At the BEEF-vdW level, substitutional vanadium on the molybdenum site (site 3 of 4) in Mo4TaSe10 [P1] (1 in 8) shows a density of electronic states g(E) within roughly 0.4 eV on either side of the Fermi level of 0.390 states/eV per atom, a spin polarisation in the vicinity of the Fermi level of -1.50 %, a total magnetic moment per cell of 1.01 μ_B and a maximum spin magnetic moment on a single atom of 0.617 μ_B.
At the MS-B86bl level, the (10-11) surface of Li2SrAg2P2 [R-3m] (11.0 Å film) shows an ionization potential of 3.4 eV.
According to MACE-MPA-0 (machine-learned potential), RuSbAs [P2_1/c] has an average volume per atom of 19 Å^3/atom.
At the r²SCAN+rVV10 level, the (11-20) surface of SrNiSi2 [R3m] (9.7 Å film) shows a work function Φ of 3.4 eV.
According to PBEsol+SOC, TmAu2 [I4/mmm] has a density of electronic states g(E) within roughly 0.2 eV on either side of the Fermi level of 3.038 states/eV per atom, a maximum spin magnetic moment on a single atom of 1.273 μ_B and a maximum absolute site-resolved orbital moment m_orb of 2.446 μ_B.
According to r²SCAN+SOC, a (10-10)-oriented InPt2Ca surface [P6_3/mmc] (3.9 Å film) has an E_surf of 1.3 J/m².
According to HSE06, substitutional platinum on the gold site (Pt_Au) in AuRu2Nb2 [P4/mbm] (1 in 6) has a ΔE_sub of -0.7 eV.
At the r²SCAN+rVV10 level, neutral antimony on the aluminum site (Sb_Al) (site 5 of 5) in Al5InSb6 [Pm] (24-atom cell, from the pure elements) (remark: doubtful: it includes the strain energy of another functional's geometry) shows a formation enthalpy of 1.9 eV.
According to r²SCAN+D3(BJ), substitutional indium on the tantalum site (In_Ta) (7-fold site) in Ta3B4 [Immm] (16.7% In) has a density of electronic states g(E) within roughly 0.4 eV on either side of the Fermi level of 0.213 states/eV per atom.
According to LDA, Pd16Te15Cl [P-6m2] has a density of electronic states g(E) within roughly 0.4 eV on either side of the Fermi level of 0.543 states/eV per atom.
According to LDA, Pb substituting for Al in chalcopyrite CuAlS2 [I-42d] (1 in 8) (remark: doubtful: it includes the strain energy of another functional's geometry) has a ΔE_sub of 3.2 eV.
According to mTASK, the (11-20) surface of BaAlSnH [P3m1] (11.4 Å film) has an ionization potential of 3.6 eV.
At the PBEsol level, a thin (010)-oriented layer of Fe2PVO7 (about 8 Å thick ({11-20} on the underlying hexagonal axes)) shows a maximum spin magnetic moment on a single atom of 3.373 μ_B.
According to PBEsol, a (10-10)-oriented hexagonal LiIO3 surface (9.4 Å film) has a mean distance to the closest neighbouring atom of 1.849 Å, a film thickness (nucleus to nucleus) of 9.543 Å and a minimum distance between any two atoms of 1.789 Å.
At the rev-vdW-DF2 level, the (010) surface of HfIrAl2 [Cmcm] (9.6 Å film) shows a work function Φ of 3.7 eV.
At the rVV10 level, a neutral vacancy on the tellurium sublattice (V_Te) (3-fold site) in Bi2InTe4 [R-3m] (28-atom cell) shows a density of electronic states g(E) within roughly 0.4 eV on either side of the Fermi level of 0.372 states/eV per atom.
According to DD-r²SCANH, SrCaCu2F8 [I-4] has a calculated energy gap between occupied and unoccupied states of 9.060 eV and a maximum spin magnetic moment on a single atom of 0.886 μ_B.
At the MACE-MPA-0 (machine-learned potential) level, In3Ti3Sc [P6_3/m] shows a min. optical phonon freq. at Γ (imag. as negative) of 72.06 1/cm.
According to PBEsol, Mo6Nb2Ti [P-1] has an average volume per atom of 16 Å^3/atom.
At the r²SCAN level, a (11-20)-oriented GaCuSr2 surface [R3m] (6.5 Å film) shows an E_surf of 0.7 J/m².
According to PBEsol, a (1 0 0)-oriented Si2CGe surface [C2] (17.2 Å film) has a calculated energy gap of 0.2 eV.
According to HSE06, ScZrTiAl [P4/nmm] has a density of electronic states g(E) within roughly 0.4 eV on either side of the Fermi level of 0.723 states/eV per atom.
At the HSE12+SOC level, a (1 0 0)-oriented AgTiZr surface [I4mm] (9.3 Å film) shows a calculated energy gap of 0.0 eV.
At the r²SCAN level, Ag2NaK3As2 [Cm] shows a lattice parameter a of 15.84 Å, a b lattice parameter of 11.75 Å and a cell parameter along the c axis of 12.43 Å.